Calculated properties

Y2Ru2O7 (Fd-3m), -3% biaxial strain in the (001) plane, other dimensions held
functional: MACE-MPA-0 (machine-learned potential)
ΔE vs. the undeformed cell: 29.16 meV per atom
average in-plane normal stress (+ tensile, − compressive): -13.65 GPa

NbLuSe4 (C2/c), (001) plane strained biaxially by -0.5%
functional: DFT (r2SCAN)
ΔE vs. the undeformed cell: 0.469 meV per atom
average in-plane normal stress (+ tensile, − compressive): -0.484 GPa

ordered Cd0.75Hg0.25S (R3m), (11-20) plane strained biaxially by +2%
functional: AM05
ΔE vs. the undeformed cell: 5.948 meV per atom
average in-plane normal stress (+ tensile, − compressive): 1.901 GPa

ordered Ga0.2Al0.8N (I-4), +1% strain applied along the [110] axis
functional: PET-OMat-S (machine-learned potential)
ΔE vs. the undeformed cell: 0.912 meV per atom
uniaxial tensile stress (negative in compression): 2.629 GPa

Bi4Cu2Mg2Ba3 (P-3m1), (0001) plane strained biaxially by +2%
functional: SevenNet-l3i5+D3(BJ) (machine-learned potential)
ΔE vs. the undeformed cell: 5.668 meV per atom
average in-plane normal stress (+ tensile, − compressive): 1.414 GPa

Fe3Cu4 (R3), +4.5% biaxial strain in the (10-10) plane, other dimensions held
functional: EAM (force field)
ΔE vs. the undeformed cell: 37.68 meV per atom
average in-plane normal stress (+ tensile, − compressive): 9.835 GPa

Ga2CuPS2 (I-4m2), +4.5% strain applied along the [001] axis
functional: MACE-MPA-0 (machine-learned potential)
ΔE vs. the undeformed cell: 6.018 meV per atom
uniaxial tensile stress (negative in compression): 2.247 GPa

Zr3Mg5 (I4/mmm), (001) plane strained biaxially by -3%
functional: MACE-MPA-0 (machine-learned potential)
ΔE vs. the undeformed cell: 12.85 meV per atom
average in-plane normal stress (+ tensile, − compressive): -3.283 GPa

CuCsAs (C2/m), (100) plane strained biaxially by -1.5%
functional: DFT-PBEsol
remark: doubtful: the k-mesh, or the interpolation on it, may be too coarse
ΔE vs. the undeformed cell: 2.690 meV per atom
average in-plane normal stress (+ tensile, − compressive): -0.870 GPa

GaAl3N2P2 (P3m1), -0.75% biaxial strain in the (11-20) plane
functional: OFR2
ΔE vs. the undeformed cell: 1.318 meV per atom
average in-plane normal stress (+ tensile, − compressive): -1.730 GPa

Sr2PbB3P3O15 (C2), +3% uniaxial strain along [100]
functional: PET-OMat-S (machine-learned potential)
ΔE vs. the undeformed cell: 3.692 meV per atom
uniaxial tensile stress (negative in compression): 3.091 GPa

Ti6CoPt (I4/mmm), -2% biaxial strain in the (001) plane
functional: DFT-PBEsol
ΔE vs. the undeformed cell: 7.348 meV per atom
average in-plane normal stress (+ tensile, − compressive): -3.712 GPa